Simulation summary

compound, space group, case, theory, remark, result
MnSbS2Br, "C2/m, no. 12", (101) surface plane, r2SCAN+U+rVV10, -, surface formation energy 0.3 J/m²
Sr5O2(AsO3)(AsO4), "P1, no. 1", -, HSEsol, -, total magnetic moment per atom 0.0 Bohr magnetons per atom
InClF2, Cmcm, -, HSE06+D3, -, atomic volume 18 A^3/atom
Ba3PbN, "Pm-3m, no. 221", -, DFT (r2SCAN), the magnetic order is undecided, maximum local moment m_max 0.35 μ_B; spontaneous magnetization 0.05 T; modulus of the electron spin polarization P(E_F) 47 %; energy change from FM to the most stable non-FM ordering -1 meV per magnetic atom
Zn2BeS3, Cmc21, -, DFT (r2SCAN), -, atomic volume 18 A^3/atom
Mg30CdFeO32, "P4/mmm, no. 123", -, r2SCAN+U, -, maximum local moment m_max 3.36 μ_B; spontaneous magnetization 0.08 T; energy change from FM to the most stable non-FM ordering 1 meV per magnetic atom
Sr2CuRuO6, P4/mbm, -, DFT (r2SCAN), -, calculated density 6.14 g/cm^3; cohesive energy per atom 4.98 eV atom⁻¹; electronic density of states at the Fermi level N(E_F) 0.14 per eV per atom
LiCrF6, "R-3, no. 148", -, r2SCAN+U, the magnetic order is undecided, total magnetic moment per atom 0.1 Bohr magnetons per atom
MgSi2O5, Pbcn, -, DFT (r2SCAN), -, total magnetic moment per atom 0.0 Bohr magnetons per atom
LiZn6NbMo16O56, "P1, no. 1", -, DFT (r2SCAN), -, calculated density 3.43 g/cm^3; cohesive energy per atom 5.34 eV atom⁻¹
MgCd2Te3, "Imm2, no. 44", -, hybrid DFT (HSE06), -, total magnetic moment per atom 0.0 Bohr magnetons per atom
ZnSc2O4, Fd-3m, -, hybrid DFT (HSE06), -, calculated band gap E_g 4.9 eV
Ta2TcB2, "Cmmm, no. 65", (111) surface plane, RPBE, -, RPBE molecular adsorption energy of N2 -0.61 eV
CdIn2GeN4, "Pmn21, no. 31", -, hybrid DFT (HSE06), -, calculated band gap E_g 1.4 eV
YbSc4O6, "Cmcm, no. 63", (001) surface plane, DFT (PBEsol), -, work function φ 3.1 eV
Y2ZnSbBr, R-3m, -, DFT (r2SCAN), -, atomic volume 28 A^3/atom